[PBEsol] ordered SrHf0.5Zr0.5O3 (Pmna, No. 53): effective mass of electrons = 0.62 m_0
[PBE] ordered Hf0.25Zr0.25Ti0.5O2 (Pm, No. 6), +0.8% isotropic strain within the (001) plane: effective mass of electrons = 1.06 m_0
[rVV10] Ga2B3N3P2 (Cm, No. 8), at 5 gigapascals: effective mass of electrons = 0.42 m_0
[PBE+D3(BJ)] ordered MoS1.75Se0.25 (P3m1, No. 156): effective mass of electrons = 0.65 m_0
[PBE] ilmenite-type LiTaO3: effective mass of electrons = 2.94 m_0
[PBEsol] LaYO3 (P3m1, No. 156), -2% uniaxial deformation along [0001] (remark: doubtful): effective mass of electrons = 1.10 m_0
[r2SCAN+rVV10] ThTi2O6 (C2/c, No. 15), +0.5% uniaxial deformation along [010]: effective mass of electrons = 3.05 m_0
[PBEsol] LiBiZr2Se6 (Pmm2, No. 25), at 1.5 gigapascals (remark: doubtful): effective mass of electrons = 0.43 m_0
[PBE] ordered Sr0.5Ca0.5ZrO3 (P4/mmm, No. 123): effective mass of electrons = 0.52 m_0
[PBEsol] InAl2As2Sb (Imm2): effective mass of electrons = 0.06 m_0
[RPBE] TiWO5 (I4mm) (remark: doubtful): effective mass of electrons = 0.39 m_0
[LDA] In2AlN3 (C2/c, No. 15): effective mass of electrons = 0.26 m_0
[PBE] Pb2TiSnO6 (Amm2, No. 38) (remark: doubtful: the cell's symmetry or starting geometry may have kept it from a lower structure): effective mass of electrons = 0.36 m_0
[r2SCAN+D3(BJ)] ordered Sn0.25Si0.25Ge0.5O2 (P2/m, No. 10), +3.38% [001]/[010] shear strain (remark: doubtful: the differences between the cells may be largely numerical noise or rounding): effective mass of electrons = 0.26 m_0
[r2SCAN+D4] ordered Zn0.5Hg0.5S (P-4m2, No. 115): effective mass of electrons = 0.11 m_0
[PBEsol] YSc2AlN4 (Fmmm) (remark: doubtful: the gap is so narrow that the bands may be inverted): effective mass of electrons = 0.18 m_0
[PBEsol] Mg3SeTe2 (P-6m2, No. 187): effective mass of electrons = 0.34 m_0
[r²SCAN] Sr2HfPbO6 (P4/mmm, No. 123): effective mass of electrons = 0.24 m_0
[PBEsol] CdSnO3 (R32, No. 155): effective mass of electrons = 0.14 m_0
[PBE] AlAsO4 (P3221), on the lattice of AlPO4: effective mass of electrons = 0.50 m_0
[PBE+D3(BJ)] Ba3Si2 (P4_32_12, No. 96): effective mass of electrons = 1.48 m_0
[PBE+D4] NaLiC2 (Imm2), +1% biaxial strain in the (010) plane: effective mass of electrons = 1.16 m_0
[PBEsol] ordered Cd0.25Hg0.25Zn0.5S (P3m1, No. 156), -3% isotropic strain within the (0001) plane: effective mass of electrons = 0.09 m_0
[PBE] LaScSi2O7 (C2), +0.8% biaxial strain in the (010) plane: effective mass of electrons = 2.54 m_0
[r²SCAN] cubic perovskite BaSnO3, +0.5% uniaxial deformation along [001]: effective mass of electrons = 0.19 m_0; vs expt.: BaSnO3 (cubic perovskite, Pm-3m): electron mass 0.19 m_e (film, 1.6e+19 carriers per cm³, at or below this carrier density)
[vdW-DF-cx] MgZn2O3 (Imm2): effective mass of electrons = 0.23 m_0
[LDA] Al4N3Cl3, sheet, fixed Ga4N3Cl3 cell: effective mass of electrons = 0.45 m_0
[GLLB-SC] InScO3 (P3m1, No. 156), +2.4% (11-20) biaxial strain, out-of-plane dimension fixed: effective mass of electrons = 0.38 m_0
[WC] CsInO2 (P6_3/mmc, No. 194), at 8 gigapascals: effective mass of electrons = 0.30 m_0
[LDA] LaYAl2O6 (P-3m1): effective mass of electrons = 0.41 m_0
[revPBE] ordered Ga0.5Al1.5BAs3 (Cm, No. 8), -1% isotropic strain within the (001) plane: effective mass of electrons = 0.22 m_0
[rSCAN] ZrTiO4 (P-4m2), at 2.5 GPa (remark: doubtful): effective mass of electrons = 1.12 m_0